GeSi2 (11-20) surface in No. 164, slab thickness 5.8 Å, H-passivated; HSE06@PBE; electron affinity: 3.05 eV
wurtzite MgSe in P63mc, (11-20) surface, 6.3 Å film; revTPSS; electron affinity: 2.96 eV
gallium monoarsenide (110) surface, thickness t = 8.0 Å; GGA-PBEsol; electron affinity: 4.05 eV; vs measured: electron affinity 4.07 eV (single crystal, (110) face, photoelectric threshold minus gap)
r-boron nitride in No. 160, 2D sheet, 4L; r²SCAN+rVV10 (remark: doubtful); electron affinity: 1.07 eV; vs measured: BN (cubic, F-43m): electron affinity -0.3 eV
γ-copper monobromide (110) surface in No. 216, thickness t = 11.9 Å; RPBE; electron affinity: 3.74 eV
Zn5S3Te2 in C2, (100) surface, 4.5 Å film; r²SCAN; electron affinity: 3.66 eV
ordered Sn0.5Si0.5O2, thin (100)-oriented layer, film thickness ~9 Å, plane indexed on the ordered lattice; GGA-PBEsol; electron affinity: 5.60 eV
ordered MgS0.5Te0.5 (11-20) surface in No. 156, thickness t = 4.3 Å; LDA; electron affinity: 3.27 eV
rhombohedral germanium(II) telluride (11-20) surface, thickness t = 8.3 Å; HSE06@PBE; electron affinity: 3.87 eV; vs measured: GeTe (R3m): electron affinity 4.2 eV (2e+20 carriers per cm³, from Al-Al2O3-GeTe junction, tunnelling)
aluminum orthotantalate (110) surface in No. 109, thickness t = 4.6 Å; HSE06@PBE; electron affinity: 3.62 eV
bismuth monophosphide (11-20) surface in No. 160, thickness t = 10.2 Å; PW91; electron affinity: 4.23 eV
corundum-type gallium sesquioxide (0001) surface, thickness t = 9.0 Å; GGA-PBE; electron affinity: 4.15 eV; vs measured: Ga2O3 (C2/m): electron affinity 4 eV (approximate)
PtSTe, 2D sheet; r²SCAN (remark: doubtful); electron affinity: 5.49 eV
SnO2, (001) film, about 8 Å thick; LDA; electron affinity: 6.28 eV
2H-germanium (11-20) surface, slab thickness 8.1 Å, H-passivated; GGA-PBE; electron affinity: 3.34 eV
ordered Ga0.5Al0.5P (11-20) surface in No. 156, thickness t = 3.9 Å; GGA-PBEsol; electron affinity: 3.71 eV
GaAl3S6 in Cm, (010) surface, 5.4 Å film; GGA-PBEsol; electron affinity: 4.18 eV
BiS2 in C2/m, (001) surface, 4.4 Å film; TPSS; electron affinity: 3.90 eV
zinc-blende SiGe in F-43m, (110) surface, 17.7 Å film, hydrogen-capped; GGA-PBE; electron affinity: 3.54 eV
LaZnSbO, (100) film, about 8 Å thick (on the ordered crystal's own axes), with P for the outermost Sb; GGA-PBEsol; electron affinity: 2.21 eV
1T-HfS2 in P-3m1, sheet, 2 layers; rVV10; electron affinity: 5.25 eV
trimagnesium diphosphide (11-20) surface in No. 164, thickness t = 6.2 Å; LAK; electron affinity: 3.54 eV
BiAsSe2Te in R3m, sheet, 3 layers; r²SCAN+D3(BJ) (remark: doubtful); electron affinity: 5.02 eV
lead beryllium magnesium sulfide Pb2Be2MgS5 in No. 12, (100) surface, thickness t = 19.3 Å; GGA-PBEsol; electron affinity: 5.01 eV